Calculated properties

[r²SCAN] amorphous In-Ga-Zn oxide (In:Ga:Zn = 2:1:1), In atom (with a share of the trapped electrons; neighbours O at 2.11, 2.17, 2.28, 2.40 and 2.44 Å; nearest metal Zn at 2.81 Å; 2.78 Å from the defect) at interstitial H (charge -1; as a hydroxyl; nearest metals Ga at 2.3 Å, Zn at 2.5 Å, In at 2.7 Å, In at 2.8 Å and Zn at 2.8 Å) (remark: a learned potential made the glass; it may ionize in a larger cell; metals trap two of the electrons, and in HSE06 such forms are almost never as stable as charge +1; includes a lasting rearrangement of the glass): change in atomic-sphere s occupancy Δns (same atom, with the defect minus without) = 0.09
[r²SCAN] amorphous InGaZnO4 generated with a cooling rate of 3 K/ps, Ga atom (with a share of the trapped electrons; neighbours O at 1.88, 1.90, 1.98 and 2.01 Å; nearest metal In at 2.62 Å; 4.37 Å from the defect) at interstitial H (charge -1; as a hydroxyl; nearest metals Ga at 2.2 Å, In at 2.5 Å, Zn at 2.6 Å, Ga at 2.7 Å and Ga at 2.8 Å) (remark: a learned potential made the glass; it may ionize in a larger cell; metals trap two of the electrons, and in HSE06 such forms are almost never as stable as charge +1; includes a lasting rearrangement of the glass): change in atomic-sphere s occupancy Δns (same atom, with the defect minus without) = 0.06
[r²SCAN] amorphous oxide with a metal composition of In:Ga:Zn = 5:1:6, Zn atom (with a share of the trapped electrons; neighbours O at 1.90, 1.93 and 2.05 Å; nearest metal In at 2.64 Å; 4.1 Å from the defect) at interstitial H (charge -1; as a hydroxyl; nearest metals Zn at 2.1 Å, In at 2.4 Å, Zn at 2.5 Å, Zn at 2.6 Å and Zn at 2.9 Å) (remark: a learned potential made the glass; the structure isn't a minimum in HSE06; it may ionize in a larger cell; metals trap two of the electrons, and in HSE06 such forms are almost never as stable as charge +1; includes a lasting rearrangement of the glass): change in atomic-sphere s occupancy Δns (same atom, with the defect minus without) = 0.05
[r²SCAN] amorphous In-Zn-O with In:Zn = 1:1, In atom (with a share of the trapped electrons; neighbours O at 2.25, 2.26, 2.31, 2.33 and 2.50 Å; nearest metal Zn at 3.04 Å; 2.6 Å from the defect) at interstitial H (charge -1; as a hydroxyl; nearest metals In at 2.6 Å, Zn at 2.6 Å, In at 2.6 Å, Zn at 2.7 Å and In at 2.9 Å) (remark: a learned potential made the glass; it may ionize in a larger cell; metals trap two of the electrons, and in HSE06 such forms are almost never as stable as charge +1): change in atomic-sphere s occupancy Δns (same atom, with the defect minus without) = 0.11
[r²SCAN] amorphous oxide with a metal composition of In:Ga:Zn = 1:1:2, Zn atom (with a share of the trapped electrons; neighbours O at 1.97, 2.01 and 2.11 Å; nearest metal Ga at 2.57 Å; 3.63 Å from the defect) at interstitial H (charge -1; as a hydroxyl; nearest metals Zn at 2.4 Å, Zn at 2.5 Å, In at 2.7 Å, Zn at 2.8 Å and Zn at 3.3 Å) (remark: a learned potential made the glass; metals trap two of the electrons, and in HSE06 such forms are almost never as stable as charge +1; includes a lasting rearrangement of the glass): change in atomic-sphere s occupancy Δns (same atom, with the defect minus without) = 0.05
[r²SCAN] amorphous oxide with a metal composition of In:Ga:Zn = 1:3:2, Ga atom (with a share of the trapped electrons; neighbours O at 1.87, 1.98 and 1.99 Å; nearest metal Ga at 2.53 Å; 1.4 Å from the defect) at an O vacancy (charge 0; the missing O was bonded to 3 Ga; nearest metals Ga at 1.4 Å, Ga at 1.6 Å, Ga at 3.3 Å, Zn at 3.3 Å and Zn at 3.3 Å) (remark: a learned potential made the glass): change in atomic-sphere s occupancy Δns (same atom, with the defect minus without) = 0.11
[r²SCAN] amorphous oxide with a metal composition of In:Ga:Zn = 1:2:1, In atom (with a share of the trapped electrons; neighbours O at 2.14, 2.17, 2.23 and 2.61 Å; nearest metal Zn at 2.66 Å; 2.4 Å from the defect) at interstitial H (charge -1; as a hydroxyl; nearest metals Ga at 2.3 Å, In at 2.4 Å, Ga at 2.6 Å, Zn at 2.6 Å and In at 2.6 Å) (remark: a learned potential made the glass; metals trap two of the electrons, and in HSE06 such forms are almost never as stable as charge +1; includes a lasting rearrangement of the glass): change in atomic-sphere s occupancy Δns (same atom, with the defect minus without) = 0.21
[r²SCAN] amorphous In-Ga-Zn oxide (In:Ga:Zn = 1:4:1), Ga atom (with a share of the trapped electrons; neighbours O at 1.90, 1.90 and 1.91 Å; nearest metal Ga at 2.46 Å; 1.57 Å from the defect) at an O vacancy (charge 0; the missing O was bonded to 1 In and 2 Ga; nearest metals Ga at 1.3 Å, Ga at 1.6 Å, In at 2.2 Å, In at 3.4 Å and Ga at 3.4 Å) (remark: a learned potential made the glass): change in atomic-sphere s occupancy Δns (same atom, with the defect minus without) = 0.09
[r²SCAN] amorphous oxide with a metal composition of In:Ga:Zn = 10:1:1, In atom (with a share of the trapped electrons; neighbours O at 2.11, 2.14, 2.24, 2.29 and 2.31 Å; nearest metal In at 2.88 Å; 1.91 Å from the defect) at an O vacancy (charge 0; the missing O was bonded to 3 In; nearest metals In at 1.3 Å, In at 1.9 Å, In at 2.5 Å, In at 3.6 Å and In at 3.6 Å) (remark: a learned potential made the glass; includes a lasting rearrangement of the glass): change in atomic-sphere s occupancy Δns (same atom, with the defect minus without) = 0.05
[r²SCAN] amorphous Ga2O3, Ga atom (with a share of the trapped electrons; neighbours O at 1.84, 1.94 and 1.95 Å; nearest metal Ga at 2.49 Å; 1.6 Å from the defect) at an O vacancy (charge 0; the missing O was bonded to 3 Ga; nearest metals Ga at 1.6 Å, Ga at 1.6 Å, Ga at 1.9 Å, Ga at 3.4 Å and Ga at 3.5 Å) (remark: a learned potential made the glass): change in atomic-sphere s occupancy Δns (same atom, with the defect minus without) = 0.09